Simulation summary

Q: What does HSE06-D3//r²SCAN+rVV10 give for Mo(CO)6 adsorbed on bare hexagonal La2O3(0001) (coverage 0.83 per nm², intact) (remark: not checked against measurements; a bond of the surface opens)?
A: The electronic adsorption energy ΔE$_{ads}$, exothermic negative is -1.36 eV.

Task: estimate the RPBE//rev-vdW-DF2 result for CH$_{3}$* on Al/Ni-terminated NiAl(110) with 7.5 CH$_{3}$/nm² preadsorbed (lateral cell area: 0.94 nm²) (remark: the same calculation in rev-vdW-DF2 missed its lab check on clean surfaces; the layer rearranges into a lower form than its reference).
Answer: adsorbate binding energy (negative = attractive) -1.00 eV and change in adsorbate binding energy from the clean surface (positive = weakened, negative = strengthened) 0.12 eV

Q: What does r²SCAN+rVV10 give for H$_{2}$O$_{2}$ adsorbed on hydroxylated m-HfO$_{2}$(001), 7.6 bridging OH nm⁻² (molecularly adsorbed at 0.95 per nm²) (remark: not checked against measurements)?
A: The electronic adsorption energy ΔE$_{ads}$, exothermic negative is -1.29 eV.

Q: What does ωB97M-V//r²SCAN+rVV10 give for PH$_{3}$ on the fully Si–OH terminated Si(111) surface (molecularly adsorbed at 0.87 per nm²) (remark: not checked against measurements; an idealized termination)?
A: The electronic adsorption energy ΔE$_{ads}$, exothermic negative is -0.29 eV.